compound  case  theory  remark  result
low-cristobalite SiO2(101) (single-silanol coverage: 4.9 nm⁻²)  band of the torsion of OH bonded to Si (one mode per cell) at the reacting site after the step Zn-O-H* + Hf(NMe2)4 → Zn-O-Hf(NMe2)3* + HNMe2 (earlier: ZnMe2 binds at O-H and loses Me as CH4, then H2O replaces the grafted group's Me with OH, releasing CH4), lateral cell size 1.6 nm²  rev-vdW-DF2  such values missed their lab check in r2SCAN+rVV10; the product may have lower forms  vibrational frequency in the harmonic approximation 917 cm-1
clean β-Si3N4(0001) slab  band of the Si-N stretch of N bonded to two C and Si (mixed with the symmetric N-C stretch of CH3 bonded to N; one mode per cell) at the reacting site after the step SiMe3(NMe2) → SiMe3* + NMe2*, lateral cell size 1.5 nm²  rev-vdW-DF2  such values missed their lab check in r2SCAN+rVV10; the product may have lower forms  vibrational frequency in the harmonic approximation 697 cm-1
Si(100)-(2×1), with one NH2 and one H on each dimer, and every NH2 on the same side of the row  band of the rock of CH3 bonded to N (mixed with the rock of CH3 bonded to C; rock of CH2 bonded to C and N; the higher in wavenumber of 2 such; 3 modes per cell) at the reacting site after the step N-H* + Hf(NEtMe)4 → N-Hf(NEtMe)3* + HNEtMe, 1.2 nm² cell  rev-vdW-DF2  the product may have lower forms  intensity-weighted ⟨ν̃_harm⟩ 1185 cm-1